r2SCAN+rVV10 run on Hf0.5Zr0.5O2 with the monoclinic P21/c structure and dual cation substitution by Ca (3.12%) and W (3.12%), cell and ions relaxed to zero stress, single Hf15Zr15CaWO64 SQS cell finished: effective coordination number around W = 6.3, mean bond length around W = 1.973 Å, effective coordination number around O = 3.4, mean bond length around O = 2.128 Å